hydrolytic Si–N scission by liquid H2O in a Si(NHSiH3)(OH)2-NHSiH3 cluster representing silicon nitride, 3 further explicit waters, in pure water, associative path by ωB97M-V/SMD//B3LYP-D4 (remark: this method missed its lab check; ωB97M-V's Si-N barriers are far below those from measured etch rates) -> gas-phase electronic contribution to the activation free energy at 25 °C 38.2 kJ mol⁻¹, implicit solvation contribution to the free energy barrier at 25 °C -7.1 kJ mol⁻¹, zero-point correction to the Gibbs free energy barrier at 25 °C 7.0 kJ mol⁻¹, thermal contribution to the activation enthalpy (excluding zero-point energy) at 25 °C -8.6 kJ mol⁻¹, -TΔS term in the Gibbs free energy barrier at 25 °C 64.3 kJ mol⁻¹
aqueous cleavage of the Si-H bond of Si(OSiH3)3-H (a cluster model of silicon's native oxide) by F⁻, 3 further explicit waters, etchant at 1 mol/L, associative path by ωB97M-V/SMD//B3LYP-D4 (remark: this method missed its lab check) -> gas-phase electronic contribution to the activation free energy at 25 °C -53.4 kJ mol⁻¹, implicit solvation contribution to the free energy barrier at 25 °C 76.4 kJ mol⁻¹, zero-point correction to the Gibbs free energy barrier at 25 °C -7.1 kJ mol⁻¹, thermal contribution to the activation enthalpy (excluding zero-point energy) at 25 °C -3.0 kJ mol⁻¹, -TΔS term in the Gibbs free energy barrier at 25 °C 66.0 kJ mol⁻¹
Si–H bond rupture in aqueous medium with F⁻ as the etching species (SiGe represented by the cluster Si(GeH3)(SiH3)2–H), 3 further explicit waters, etchant at 1 mol/L, associative path by ωB97M-V/SMD//B3LYP-D4 (remark: this method missed its lab check) -> gas-phase electronic contribution to the activation free energy at 25 °C 9.2 kJ mol⁻¹, implicit solvation contribution to the free energy barrier at 25 °C 59.9 kJ mol⁻¹, zero-point correction to the Gibbs free energy barrier at 25 °C 3.2 kJ mol⁻¹, thermal contribution to the activation enthalpy (excluding zero-point energy) at 25 °C -2.3 kJ mol⁻¹, -TΔS term in the Gibbs free energy barrier at 25 °C 60.7 kJ mol⁻¹
Si–Si bond rupture on H₂O attack in aqueous medium (silicon represented by the cluster Si(SiH3)2(OH)–SiH3), 3 further explicit waters, in pure water, associative path by ωB97M-V/SMD//B3LYP-D4 (remark: this method missed its lab check) -> gas-phase electronic contribution to the activation free energy at 25 °C 128.2 kJ mol⁻¹, implicit solvation contribution to the free energy barrier at 25 °C -66.3 kJ mol⁻¹, zero-point correction to the Gibbs free energy barrier at 25 °C -0.5 kJ mol⁻¹, thermal contribution to the activation enthalpy (excluding zero-point energy) at 25 °C -0.8 kJ mol⁻¹, -TΔS term in the Gibbs free energy barrier at 25 °C 44.6 kJ mol⁻¹